Compound, Symmetry, Method, Remark, Result
Y5Ir2O12, C2/m, DFT (r2SCAN), -, bulk elastic modulus 164 GPa
K3Cu2MgCl9, P-3m1, DFT (r2SCAN), -, nearest-neighbour bond length d(Cu–Cl) 2.40 Å; nearest-neighbour bond length d(Mg–Cl) 2.48 Å; nearest-neighbour bond length d(K–Cl) 3.43 Å
HgOsBr6, C2/c, r2SCAN+rVV10, -, formation enthalpy -0.31 eV atom⁻¹
potassium strontium gallium oxide KSr2GaO4, Cmcm, DFT (r2SCAN), -, formation enthalpy -2.45 eV atom⁻¹
barium platinum antimonide Ba2Pt2Sb, C2/c, r2SCAN+rVV10, -, free-carrier plasma energy without interband screening 2.25 eV; lowest bare plasma energy over all polarisations 1.61 eV; lowest volume plasmon energy Ep 11.68 eV; fraction of incident sunlight absorbed by an opaque specimen 54 %; visible light transmission (VLT) through a 10 nm film 33 %; hyperbolic window width 0.12 eV
platinum telluride PtTe, R-3m, r2SCAN+rVV10, -, reflectivity at 450 nm 55 %; reflectivity at 550 nm 64 %; reflectivity at 633 nm 60 %; reflectivity at 650 nm 59 %
Ca-Ag-Zn compound Ca3Ag8Zn3, Immm, DFT (r2SCAN), -, imaginary dielectric function ε2 (interband only) at 0.5 eV 112; imaginary dielectric function ε2 (interband only) at 0.75 eV 78; imaginary dielectric function ε2 (interband only) at 1 eV 45; imaginary dielectric function ε2 (interband only) at 1.25 eV 27; imaginary dielectric function ε2 (interband only) at 1.5 eV 18; imaginary dielectric function ε2 (interband only) at 2 eV 8.4
ThPS, P4/nmm, DFT (r2SCAN), -, Th 6d projected DOS at the Fermi level (states/eV per Th atom) 0.28; Th 5f projected DOS at the Fermi level (states/eV per Th atom) 0.30; P 3p projected DOS at the Fermi level (states/eV per P atom) 0.25; S 3p projected DOS at the Fermi level (states/eV per S atom) 0.032
Ba-Mg-Zn-Ga compound BaMgZn2Ga, Imm2, DFT (r2SCAN), -, "gallium 4p occupation number per atom 3.6; gallium 4p band centre (filled states only, Fermi level at zero) -1.65 eV"
yttrium rhodium iridium germanide Y2Rh3IrGe4, P-4m2, DFT (r2SCAN), -, Y 4d projected DOS at the Fermi level (states/eV per Y atom) 0.66; Rh 4d projected DOS at the Fermi level (states/eV per Rh atom) 0.48; Ir 5d projected DOS at the Fermi level (states/eV per Ir atom) 0.38; Ge 4s projected DOS at the Fermi level (states/eV per Ge atom) 0.022; Ge 4p projected DOS at the Fermi level (states/eV per Ge atom) 0.23
Nb-Ni-Au compound Nb2NiAu, P4/mmm, DFT (r2SCAN), -, λ at the reflectance dip 480 nm; reflectance at the dip 52 %
aluminum germanide Al5Ge, Cmmm, DFT (r2SCAN), -, imaginary dielectric function ε2 (interband only) at 3 eV 7.4; imaginary dielectric function ε2 (interband only) at 5 eV 1.5
zirconium sulfide ZrS, P4/nmm, DFT (r2SCAN), -, reflectivity at 450 nm 53 %; reflectivity at 550 nm 61 %; reflectivity at 633 nm 61 %; reflectivity at 650 nm 61 %
langbeinite-type Cs2Mg2W3O12, -, DFT (r2SCAN), -, elastic constant C11 88.4 GPa; elastic constant C12 21.1 GPa; elastic constant C44 28.5 GPa
Ca-Ag-Au-Al compound Ca2AgAu3Al4, P-4m2, DFT (r2SCAN), -, nearest-neighbour bond length d(Au–Al) 2.51 Å; nearest-neighbour bond length d(Ag–Al) 2.59 Å; nearest-neighbour bond length d(Ca–Au) 3.31 Å
HfPdAl2, Cmcm, DFT (r2SCAN), -, imaginary dielectric function ε2 (interband only) at 0.5 eV 23; imaginary dielectric function ε2 (interband only) at 0.75 eV 20; imaginary dielectric function ε2 (interband only) at 1 eV 22; imaginary dielectric function ε2 (interband only) at 1.25 eV 31; imaginary dielectric function ε2 (interband only) at 1.5 eV 30; imaginary dielectric function ε2 (interband only) at 2 eV 23
Sr-Ru-Zn-Ga compound SrRuZn2Ga, P4/mmm, DFT (r2SCAN), "metallic, and in good metals electrons carry most of the heat", bulk-to-shear modulus ratio 2.86; longitudinal sound velocity 4.39 km/s; vt 2.14 km/s; Debye-averaged speed of sound 2.41 km/s; Debye temperature TD 256 K; theoretical minimum κL 0.62 W m-1 K-1
Ca2InSbN, P4/mmm, DFT (r2SCAN), -, average QTAIM atomic volume of Ca 13.7 Å3; average QTAIM atomic volume of In 23.0 Å3; average QTAIM atomic volume of Sb 44.1 Å3; average QTAIM atomic volume of N 16.4 Å3
perovskite-type NdRh3B, -, DFT (r2SCAN), -, Nd 5d projected DOS at the Fermi level (states/eV per Nd atom) 0.075; Rh 4d projected DOS at the Fermi level (states/eV per Rh atom) 0.83; B 2p projected DOS at the Fermi level (states/eV per B atom) 0.030
Mg-Co-Sn compound MgCo2Sn4, R-3m, DFT (r2SCAN), -, DOS at the Fermi level 0.49 per eV per atom
Ti-Pd-Cu compound TiPd4Cu, C2/m, DFT (r2SCAN), -, CIELAB lightness 83; CIELAB a* 0.00; b* -3; CIELAB chroma C* 3
Fe-Pd-Pt compound Fe6PdPt, Cmmm, DFT (r2SCAN), -, magnetization 2.07 T; Fermi-level spin polarization -58 %
Zr-Ti-Co compound Zr2Ti3Co2, C2/m, DFT (r2SCAN), -, average net Bader charge per Zr atom 1.06 e; average net Bader charge per Ti atom 0.68 e; average net Bader charge per Co atom -2.08 e
lithium silver palladium bromide LiAg2PdBr6, P1, hybrid DFT (HSE06), -, maximum absolute local magnetic moment on Pd (atomic-sphere integration) 0.52 μB; maximum absolute local magnetic moment on Br (atomic-sphere integration) 0.14 μB